Computed values

compound	space group	system	theory	remark	surface energy [J/m²]
YIr4Ga6	I-42m	(001) surface, 13.8 Å film	HISS	doubtful: it includes the strain energy of another functional's geometry	1.80
(112̄0) Hf1 S6 Zr2 surface	P3̄m1	9.4 Å film	MACE-MPA-0 (machine-learned potential)	-	0.12
potassium cuprate(III) (KCuO₂)	Cmcm	(100) slab, 8.9 Å film	DFT (PBEsol)	-	0.25
(110) F6 K2 Na1 Rh1 surface	Fm3̄m	8.9 Å film	DFT (PBEsol)	-	0.45
V7Sn	I4/mmm	(100) surface, 10.6 Å film	r2SCAN+SOC	doubtful: it includes the strain energy of another functional's geometry	2.41
(001) Ge1 V1 surface	P2₁3	4.8 Å film	rMS-RPBEl	doubtful: it includes the strain energy of another functional's geometry	1.62
(101̄0) Ir1 Ru1 surface	P3̄m1	9.4 Å film	WC	doubtful: it includes the strain energy of another functional's geometry	3.18
(100) Ca1 P1 Zn1 surface	C2/m	9.6 Å film	PET-OMat-S (machine-learned potential)	-	0.77